Calculated properties

Q: What does DFT-PBE give for Ga4P3N (Cm)?
A: The lattice constant a is 13.82 Å, the lattice constant b is 3.734 Å, the lattice constant c is 6.442 Å and the β of the conventional cell is 117.7 °.

Q: What does DFT-PBEsol give for In substituting for Ti in PbTiO3 (Cmm2) (under -0.5% of biaxial strain in the (110) plane, 25% In)?
A: The lattice constant a is 5.453 Å, the lattice constant b is 5.584 Å, the lattice constant c is 4.172 Å, the mean distance from the doped site to its 5 nearest neighbours is 2.107 Å and the change in volume per atom is 1.618 %.

Q: What does DFT-r2SCAN give for Ni2PdFe (P4/mmm)?
A: The lattice constant a is 3.660 Å and the lattice constant c is 3.615 Å.

Task: estimate the DFT-PBEsol result for In2ScAlO6 (P-6m2).
Answer: lattice constant a 3.358 Å and lattice constant c 12.13 Å